First-principles data

r2SCAN on r2SCAN+rVV10 geometries run on a free-standing (010) film of 6 cation layers cut from polar orthorhombic (Pca21) HfO2, polar axis c, bare (remark: not checked against measurements; it may have no barrier to the lower form; only metastable) finished: surface energy (mean of both faces) = 2.08 J/m2, energy relative to the bulk monoclinic (P21/c) phase = 631.3 meV per cation, magnitude of the difference between its faces' vacuum levels = 0.00 eV
r2SCAN on r2SCAN+rVV10 geometries run on slab model of the monoclinic Hf₀.₅Zr₀.₅O₂ (110) surface (P21/c, free-standing, 8 cation layers), alternating Hf/Zr layers, 1 substitution(s) of 2 Cl for one O per 38 Å² cell on each side (remark: not checked against measurements) finished: surface energy (mean of both faces, relative to the crystal and free HCl and H2O at 0 K) = 0.66 J/m2, energy relative to the bulk monoclinic (P21/c) phase and free HCl and H2O at 0 K = 197.6 meV per cation, energy of the crystal that it was cut from relative to the bulk monoclinic (P21/c) phase = 0.3 meV per cation, energy change from the bare film (per O replaced by 2 Cl, taking up HCl and giving off H2O, negative if favorable) = -2.178 eV, magnitude of the difference between its faces' vacuum levels = 0.14 eV
r2SCAN+rVV10 on rescaled PBEsol geometries run on Co [Fm-3m], (243) surface, unreconstructed, vicinal to (111) (remark: not checked against measurements) finished: surface energy = 3.00 J/m2; vs measured: Co (Fm-3m): mean surface energy = 2.282 J/m² (high temperature, near melting point)